Calculated properties

Sn₂Mg in P6̄2m, constrained to the MgIn₂ lattice by DFT-r2SCAN => direction-averaged Drude plasma frequency 7.790 eV, basal-plane Drude plasma energy ħω_p 7.971 eV, c-axis unscreened plasma energy 7.413 eV, orientationally averaged ρλ figure of merit 9.391 10⁻¹⁶ Ω m², in-plane ρλ product 9.218 10⁻¹⁶ Ω m², ρλ product along [001] 9.757 10⁻¹⁶ Ω m²
WNbB in Cmcm by DFT-PBEsol (remark: doubtful) => direction-averaged Drude plasma frequency 4.425 eV
ZnYP in P6̄m2, constrained to the YCuP lattice by optPBE-vdW (remark: doubtful) => direction-averaged Drude plasma frequency 1.775 eV, basal-plane Drude plasma energy ħω_p 1.895 eV, c-axis unscreened plasma energy 1.507 eV, ρλ product along [001] 85.50 10⁻¹⁶ Ω m²
RuCuAg₂ in I4̄m2 by DFT-PBEsol => direction-averaged Drude plasma frequency 3.102 eV, basal-plane Drude plasma energy ħω_p 3.235 eV, c-axis unscreened plasma energy 2.816 eV, orientationally averaged ρλ figure of merit 13.29 10⁻¹⁶ Ω m², in-plane ρλ product 12.63 10⁻¹⁶ Ω m², ρλ product along [001] 14.85 10⁻¹⁶ Ω m²